First-principles data

the study of adsorption in BEEF-vdW (on RPBE's structures) gives the (010) facet of magnesium titanium nitride (MgTi4N5) [Immm] a BEEF-vdW ensemble spread in ΔE_ads(CO) of 0.15 eV.
the study of adsorption in BEEF-vdW (on RPBE's structures) predicts that the (0001) surface of V5CAs3 [P63/mcm] has a BEEF-vdW ensemble spread in ΔE_ads(CO) of 0.15 eV.
the study of adsorption in BEEF-vdW (on RPBE's structures) gives the (110) facet of Hf-Ta-V compound HfTaV4 [P4/mmm] (slab: large) a BEEF-vdW ensemble spread in ΔE_ads(CO) of 0.32 eV.
the study of adsorption in BEEF-vdW (on RPBE's structures) gives the (10-1) facet of zirconium tantalum carbide (ZrTa5C6) [C2/m] a BEEF-vdW ensemble spread in ΔE_ads(CO) of 0.14 eV.
the study of adsorption in BEEF-vdW (on RPBE's structures) predicts that the (11-21) C40 NbSi2 surface has a BEEF-vdW ensemble spread in ΔE_ads(CO) of 0.11 eV.
the study of adsorption in BEEF-vdW (on RPBE's structures) gives the (11-20) facet of Li-Pt-Cu compound Li6Pt2Cu [R-3m] a BEEF-vdW ensemble spread in ΔE_ads(CO) of 0.28 eV.
the study of adsorption in BEEF-vdW (on RPBE's structures) predicts that the (110) surface of Heusler ScNi2Sn [Fm-3m] has a BEEF-vdW ensemble spread in ΔE_ads(CO) of 0.20 eV.
the study of adsorption in BEEF-vdW (on RPBE's structures) gives the (11-20) surface of V6MnGa [R-3m] (slab: large) a BEEF-vdW ensemble spread in ΔE_ads(CO) of 0.20 eV.
the study of adsorption in BEEF-vdW (on RPBE's structures) gives the (01-12) facet of tantalum niobium carbide (Ta2NbC3) [P-3m1] (slab: large) a BEEF-vdW ensemble spread in ΔE_ads(CO) of 0.14 eV.
the study of adsorption in BEEF-vdW (on RPBE's structures) predicts that the (015) facet of Ti-Pd-Cu compound Ti2PdCu2 [Immm] (slab: large) has a BEEF-vdW ensemble spread in ΔE_ads(CO) of 0.20 eV.